Simulation summary

formula	system	theory	ground-state partial charge on Ge from Bader analysis [e]	Bader charge on core-ionised Ge, counting the hole's positive charge [e]
p(2×2) asymmetric-dimer reconstruction of clean Ge(100)	surface Ge atom (bonded to 3 Ge, and to Zr of the adsorbate; 0.3 Å below the adsorbate-free surface's top heavy atom) beside intact adsorbed ZrCl4, at a coverage of 0.78/nm²	r2SCAN on r2SCAN+rVV10 geometries	-0.17	-0.46